Simulation summary

Calculations on cubic MnGe in P2<sub>1</sub>3, no. 198 with r2SCAN+DMFT at 600 K with a fixed double counting, paramagnetic, with an assumed rate for phonons yield a DMFT resistivity in the paramagnetic state at 600 K of 220 μΩ cm.

Calculations on triclinic CuNi<sub>3</sub>O<sub>6</sub> in P-1, no. 2 (double counting: following, bands: pbesol, kelvin: 600) with PBEsol+DMFT at 600 K, paramagnetic, with an assumed rate for phonons yield a DMFT resistivity in the paramagnetic state at 600 K of 330 μΩ cm and a Seebeck coefficient S of the paramagnetic phase at T = 600 K from DMFT of -47.9 μV/K.

Calculations on monoclinic Zr<sub>2</sub>Fe<sub>7</sub> in C2/m, no. 12 (j: 1.1, double counting: fixed, bands: r2scan, kelvin: 600) with r2SCAN+DMFT at 600 K with J = 1.1 eV and a fixed double counting, paramagnetic, with an assumed rate for phonons yield a DMFT resistivity in the paramagnetic state at 600 K of 117 μΩ cm and a Seebeck coefficient S of the paramagnetic phase at T = 600 K from DMFT of -5 μV/K.

Calculations on full-Heusler Co<sub>2</sub>MnGa (j: 0.3, double counting: fixed, bands: r2scan, kelvin: 600) with r2SCAN+DMFT at 600 K with J = 0.3 eV and a fixed double counting, paramagnetic, with an assumed rate for phonons yield a DMFT resistivity in the paramagnetic state at 600 K of 101 μΩ cm and a Seebeck coefficient S of the paramagnetic phase at T = 600 K from DMFT of -22 μV/K.

Calculations on tetragonal Fe<sub>5</sub>Ni<sub>4</sub> in I4/mmm, no. 139 (j: 1.1, double counting: fixed, bands: r2scan, kelvin: 600) with r2SCAN+DMFT at 600 K with J = 1.1 eV and a fixed double counting, paramagnetic, with an assumed rate for phonons yield a DMFT resistivity in the paramagnetic state at 600 K of 112 μΩ cm and a Seebeck coefficient S of the paramagnetic phase at T = 600 K from DMFT of -1.4 μV/K.

Calculations on hexagonal Hf<sub>2</sub>TaMn<sub>3</sub> in P6<sub>3</sub>/mmc, no. 194 (double counting: fixed, bands: r2scan, kelvin: 600) with r2SCAN+DMFT at 600 K with a fixed double counting, paramagnetic, with an assumed rate for phonons (remark: with mostly assumed scattering) yield a DMFT resistivity in the paramagnetic state at 600 K of 65 μΩ cm and a Seebeck coefficient S of the paramagnetic phase at T = 600 K from DMFT of 16 μV/K.

With r2SCAN+DMFT at 600 K with a fixed double counting, paramagnetic, with an assumed rate for phonons, we obtain for monoclinic ReMn<sub>3</sub>As<sub>4</sub> in Pm, no. 6 a DMFT resistivity in the paramagnetic state at 600 K of 204 μΩ cm and a Seebeck coefficient S of the paramagnetic phase at T = 600 K from DMFT of -9 μV/K.

With r2SCAN+DMFT at 600 K with J = 1.2 eV and a fixed double counting, paramagnetic, with an assumed rate for phonons, we obtain for hexagonal MnRu<sub>3</sub> in P6<sub>3</sub>/mmc, no. 194 (j: 1.2, double counting: fixed, bands: r2scan, kelvin: 600) a DMFT resistivity in the paramagnetic state at 600 K of 50 μΩ cm and a Seebeck coefficient S of the paramagnetic phase at T = 600 K from DMFT of -0.5 μV/K.

Calculations on cubic perovskite SrCrO<sub>3</sub> in Pm-3m, no. 221 (double counting: following, bands: pbesol, kelvin: 600) with PBEsol+DMFT at 600 K, paramagnetic, with an assumed rate for phonons yield a DMFT resistivity in the paramagnetic state at 600 K of 220 μΩ cm and a Seebeck coefficient S of the paramagnetic phase at T = 600 K from DMFT of 32 μV/K.

With r2SCAN+DMFT at 600 K with J = 1.2 eV and a fixed double counting, paramagnetic, with an assumed rate for phonons, we obtain for orthorhombic FeCoSi in Pnma, no. 62 (j: 1.2, double counting: fixed, bands: r2scan, kelvin: 600) a DMFT resistivity in the paramagnetic state at 600 K of 140 μΩ cm and a Seebeck coefficient S of the paramagnetic phase at T = 600 K from DMFT of 1 μV/K.

With r2SCAN+DMFT at 600 K with J = 1.2 eV and a fixed double counting, paramagnetic, with an assumed rate for phonons, we obtain for Th6Mn23-type Lu6Fe23 in Fm-3m (j: 1.2, double counting: fixed, bands: r2scan, kelvin: 600) a DMFT resistivity in the paramagnetic state at 600 K of 148 μΩ cm and a Seebeck coefficient S of the paramagnetic phase at T = 600 K from DMFT of -2 μV/K.

Calculations on rhombohedral Y<sub>2</sub>Fe<sub>3</sub>Al in R-3m, no. 166 (j: 1.3, double counting: fixed, bands: r2scan, kelvin: 600) with r2SCAN+DMFT at 600 K with J = 1.3 eV and a fixed double counting, paramagnetic, with an assumed rate for phonons yield a DMFT resistivity in the paramagnetic state at 600 K of 133 μΩ cm and a Seebeck coefficient S of the paramagnetic phase at T = 600 K from DMFT of 5 μV/K.